Au5Mg4Y (P4/mmm), Cd replacing Mg (next to 8 Au and 6 Mg), 1 out of 16 | r2SCAN+SOC | average DOS within approximately ±0.4 eV of the Fermi level 0.345 states/eV per atom
Ti4GaAlN2 (P-6m2), neutral Al vacancy, 32-atom cell | DFT-r2SCAN | average DOS within approximately ±0.4 eV of the Fermi level 0.507 states/eV per atom
CoCuScSn (F-43m), Fe replacing Cu, 1 out of 8 | vdW-DF2 | substitutional energy -0.06 eV
Ba2BiCuO6 (I4/mmm), neutral Bi-site vacancy, simulation box of 40 atoms | DFT-PBEsol (remark: doubtful: the moment doesn't fit the electron count, so bands are partly filled on this k-mesh) | net μ_spin per cell 1.597 Bohr magnetons | largest atomic spin magnetic moment 0.237 Bohr magnetons
AlHRbSb (R3m), neutral Sb-site vacancy, 32-atom supercell, elemental reference states | DFT-PBEsol (remark: doubtful) | defect formation energy 3.10 eV
Al3Ga5P8 (Cm), neutral Ga-site vacancy (site 1 of 5), simulation box of 32 atoms | DFT-r2SCAN | average outward breathing displacement of the defect's nearest neighbours -0.010 Å | max. displacement of host atoms 0.029 Å
Ag3LiO6Ru2(010) (C2/m), 4.4-Å-thick slab | HSE12 (remark: doubtful: this k-mesh is coarse for a metal) | electron affinity (EA) 5.14 eV
Co2Ga2Sn (P-3m1) | OFR2 | average DOS within approximately ±0.4 eV of the Fermi level 0.741 states/eV per atom
InS3Sc (P2_1/m), two-dimensional crystal, 2-layer stack | r2SCAN+rVV10 | directionally averaged hole effective mass (harmonic mean) 1.525 mₑ
BaSrCa2Te8 (P422) | DFT-r2SCAN | volume 34.5 Å3/atom
InPdU(10-10) (P-62m), 6.2-Å-thick slab | DFT-PBEsol | average DOS within approximately ±0.2 eV of the Fermi level 2.772 states/eV per atom | spin polarization P close to the Fermi level 72.42 % | largest atomic spin magnetic moment 2.442 Bohr magnetons
ilmenite-type ZnTiO3 (R-3), (10-11) surface, 12.5 Å film | DFT-HSE06 | average distance from each atom to its closest neighbor 1.865 Å | film thickness t from the outermost nuclear positions 11.95 Å | shortest nearest-neighbor distance 1.727 Å
InNa4Rh3Se8 (R-3m) | PET-OMat-S (machine-learned potential) | polycrystalline shear modulus in the Voigt-Reuss-Hill approximation 25.13 GPa | isotropic Young's modulus in the Voigt–Reuss–Hill (VRH) scheme 64.49 GPa | stiffness matrix element C11 108.8 GPa | stiffness matrix element C12 34.30 GPa | stiffness matrix element C13 29.01 GPa | stiffness matrix element C33 61.71 GPa
AsHLi2Sr(100) (Cmcm), 6.3-Å-thick slab | DFT-HSE06 | valence band maximum below the vacuum level 4.24 eV
Al3CoCu(11-20) (R3m), 8.2-Å-thick slab | DFT-HSE06 | net spin moment 0.35 μB/atom
Co3Fe2Pt5(110) (P4/mmm), 3.8-Å-thick slab | DFT-PBEsol | net spin moment 1.48 μB/atom